| Compound | System | Theory | Remark | Projection of the CBM state onto Ge [%] | Ec(minority spin) − Ec(majority spin) [eV] |
|---|---|---|---|---|---|
| Ge-doped GaN (P63mc, 1.39% of N sites substituted, 6.1×10²⁰ cm⁻³) | neutral dopants arranged periodically, fixed undoped r2SCAN cell, without spin-orbit interaction | TASK on r2SCAN geometries | not checked against measurements | 0.5 | 0.008 |